First-principles data

crystal & space group & case & functional & remark & result \\
\hline
BaV3O8 & R-3 & Cl substituting for O (3-fold site), 1 in 24 & r2SCAN & - & substitution energy 1.84 eV \\
MgCd4Se2Te3 & R3m & - & HSE06 & - & ΔHf -0.74 eV per atom \\
Ni2Ge3O8 & C2/m & - & r2SCAN & - & conduction-band effective mass 1.14 mₑ \\
(001) AuAsTe surface & P-1 & 12.1 Å thick layer & rev-vdW-DF2 & - & near-Fermi-level density of states (DOS, window half-width ≈ 0.2 eV) 0.399 states/eV per atom \\
CaCo2B2N & I4/mmm & - & LDA & - & near-Fermi-level density of states (DOS, window half-width ≈ 0.2 eV) 0.636 states/eV per atom; near-EF spin polarization -46.40 %; largest local spin magnetic moment μ_spin 0.333 Bohr magnetons \\
Sr2Sb2O2S3 & C2/m & - & HSE06 & - & cell volume per atom 22.0 Å3/atom \\
zinc-blende GaSb & - & substitutional P on the Sb site, substitution level 1/16 & PBEsol & doubtful & substitution energy -0.25 eV \\
V2MoGe2 & P4/mbm & - & PET-OMat-S (machine-learned potential) & - & ΔHf -0.16 eV per atom \\
Ga4PAs2Sb & P3m1 & Te substituting for Sb (site 1 of 2), 1 in 6 & LDA & doubtful: it includes the strain energy of another functional's geometry & substitution energy 0.33 eV \\
(0001) Fe2Ni7 surface & P-31m & 18.1 Å thick layer & optB88-vdW & - & work function 4.77 eV \\
(110) Ca2GaSi surface & Amm2 & 8.9 Å thick layer & MACE-MPA-0 (machine-learned potential) & - & surface energy σ 0.73 J/m2 \\
Mn3Ru3ZnP4 & P-6m2 & substitutional Se on the P site (9-fold site), substitution level 1/12 & HSE06 & - & total spin magnetic moment of the cell 31.94 Bohr magnetons; largest local spin magnetic moment μ_spin 3.688 Bohr magnetons \\
SnGe3Se3Te & R3m & substitutional Ga on the Sn site, substitution level 1/4 & HSE06 & - & calculated widest band gap in the vicinity of the Fermi level 0.321 eV; calculated occupied-unoccupied gap 0.000 eV \\
CoSe & P-3m1 & substitutional P on the Se site, substitution level 1/18 & HISS & doubtful: the cells may be in different spin or electronic states, so their differences needn't come from the stated change & near-Fermi-level density of states (DOS, window half-width ≈ 0.4 eV) 0.430 states/eV per atom \\
Nb6VPd & I4/mmm & substitutional W on the vanadium site, substitution level 1/4 & PBEsol & - & substitution energy -0.13 eV \\
KMnCl3 & P2_1/m & neutral F interstitial, 30 atoms per supercell & r²SCAN+rVV10 & not the ground state & total spin magnetic moment of the cell 29 Bohr magnetons; largest local spin magnetic moment μ_spin 4.452 Bohr magnetons \\
(010) Y2PtGa2 surface & C2/m & 8.5 Å thick layer & PBEsol & doubtful: the cells may differ in a second way, such as a distortion that only some of them made, so their differences needn't come from the stated change & near-Fermi-level density of states (DOS, window half-width ≈ 0.2 eV) 0.660 states/eV per atom \\
Zr6InAl & Pm-3 & - & LDA & - & near-Fermi-level density of states (DOS, window half-width ≈ 0.4 eV) 1.149 states/eV per atom \\
Cs2CaCd2O4 & C2/m & N substituting for O (6-fold site), 1 in 12 & PBEsol & - & substitution energy 4.85 eV \\
YMn8Fe4 & Immm & substitutional Cr on the Mn site (14-fold site), substitution level 1/16 & PBEsol+DMFT & - & highest long-lived on-site d-electron moment in the paramagnetic (PM) phase 1.051 Bohr magnetons; largest instantaneous d-shell magnetic moment 2.302 Bohr magnetons \\
Fe5Sn & C2/m & (010) surface, 8.2 Å film & PBEsol & - & total magnetic moment per atom 2.03 μB per atom \\
HfPd3 & Pm-3m & substitutional Ti on the Hf site, substitution level 1/8 & r2SCAN & doubtful: the average over energy may be far from the value at the Fermi level itself, and can even change the other way & near-Fermi-level density of states (DOS, window half-width ≈ 0.4 eV) 0.238 states/eV per atom \\
Ge4C & C2/m & (110) surface, 10.8 Å film & r2SCAN & - & near-Fermi-level density of states (DOS, window half-width ≈ 0.2 eV) 0.171 states/eV per atom \\
SnGeSe4 & P21/m & sheet, 1 layer & LDA & - & E_vac − E_CBM 5.58 eV \\
RuCuZn2 & C2/m & neutral O interstitial, 36 atoms per supercell & PBEsol & - & near-Fermi-level density of states (DOS, window half-width ≈ 0.4 eV) 0.552 states/eV per atom \\
SrNbO3 & Pnma & (100) surface, 5.7 Å film & SevenNet-0 (machine-learned potential) & - & surface energy σ 0.80 J/m2 \\
MgZn5S5Se & Pm & neutral S vacancy (site 3 of 5), 24 atoms per supercell, pure elements as reference & LDA & - & defect formation enthalpy ΔHf 3.82 eV \\
Mg3BN3 & P4/mmm & In substituting for B, 1 in 8 & SOGGA & - & substitution energy 4.72 eV \\
(10-10) Hf5In surface & P-62m & 4.7 Å thick layer & PBEsol & - & surface energy σ 2.16 J/m2 \\
(11-20) LiBa2AgP2 surface & P-6m2 & 6.7 Å thick layer & r²SCAN+D3(BJ)-ATM+SOC & - & valence band maximum below the vacuum level 2.88 eV \\
Na4GaI5 & C2/m & (100) surface, 13.1 Å film & SCAN & doubtful: it includes the strain energy of another functional's geometry & surface energy σ 0.30 J/m2 \\
(11-20) Co2NiCu surface & R3m & 4.9 Å thick layer & PBEsol & - & near-Fermi-level density of states (DOS, window half-width ≈ 0.2 eV) 1.036 states/eV per atom; near-EF spin polarization -65.93 %; largest local spin magnetic moment μ_spin 1.893 Bohr magnetons \\